r2SCAN gives Co2 Ge1 S4 (space group Fd-3m) (at 300 K) a frequency at which the normalised accumulated lattice thermal conductivity reaches 50% of 71 cm-1 and a frequency at which the normalised accumulated lattice thermal conductivity reaches 90% of 188 cm-1.
r2SCAN predicts that BaAu2P4 (space group Fddd) (at 600 K) has a frequency at which the normalised accumulated lattice thermal conductivity reaches 50% of 109 cm-1 and a frequency at which the normalised accumulated lattice thermal conductivity reaches 90% of 230 cm-1.
r²SCAN+U gives Mg1 O6 Ti2 V1 (space group R3) (at 600 K) a frequency at which the normalised accumulated lattice thermal conductivity reaches 50% of 107 cm-1 and a frequency at which the normalised accumulated lattice thermal conductivity reaches 90% of 242 cm-1.
r2SCAN gives monoclinic digallium trisulfide (space group Cc) (at 300 K) a frequency at which the normalised accumulated lattice thermal conductivity reaches 50% of 46 cm-1 and a frequency at which the normalised accumulated lattice thermal conductivity reaches 90% of 97 cm-1.
r2SCAN predicts that ordered Ga<sub>1.75</sub>Al<sub>0.25</sub>O<sub>3</sub> (space group P-1) (at 300 K) has a frequency at which the normalised accumulated lattice thermal conductivity reaches 50% of 71 cm-1 and a frequency at which the normalised accumulated lattice thermal conductivity reaches 90% of 145 cm-1.
r²SCAN+rVV10 gives HgCdSe2 (space group P3m1) (at 300 K) a frequency at which the normalised accumulated lattice thermal conductivity reaches 50% of 36 cm-1 and a frequency at which the normalised accumulated lattice thermal conductivity reaches 90% of 95 cm-1.
r²SCAN+rVV10 predicts that arsenic dioxide (space group P-1) (at 600 K) has a frequency at which the normalised accumulated lattice thermal conductivity reaches 50% of 51 cm-1 and a frequency at which the normalised accumulated lattice thermal conductivity reaches 90% of 242 cm-1.
r2SCAN predicts that Ca1 Sn1 Sr1 (space group Pnma) (at 600 K) has a frequency at which the normalised accumulated lattice thermal conductivity reaches 50% of 42 cm-1 and a frequency at which the normalised accumulated lattice thermal conductivity reaches 90% of 78 cm-1.
r2SCAN gives Ba2Nb5O9 (space group P4/mmm) (at 300 K) a frequency at which the normalised accumulated lattice thermal conductivity reaches 50% of 90 cm-1 and a frequency at which the normalised accumulated lattice thermal conductivity reaches 90% of 328 cm-1.
r²SCAN+U predicts that FeInF6 (space group R-3) (at 600 K) has a frequency at which the normalised accumulated lattice thermal conductivity reaches 50% of 58 cm-1 and a frequency at which the normalised accumulated lattice thermal conductivity reaches 90% of 250 cm-1.
r²SCAN+rVV10 gives Ag1 Ga1 Se1 Te1 (space group I2<sub>1</sub>2<sub>1</sub>2<sub>1</sub>) (at 300 K) a frequency at which the normalised accumulated lattice thermal conductivity reaches 50% of 35 cm-1 and a frequency at which the normalised accumulated lattice thermal conductivity reaches 90% of 94 cm-1.
r2SCAN gives Cu8O7 (space group Cm) (at 600 K) a frequency at which the normalised accumulated lattice thermal conductivity reaches 50% of 56 cm-1 and a frequency at which the normalised accumulated lattice thermal conductivity reaches 90% of 142 cm-1.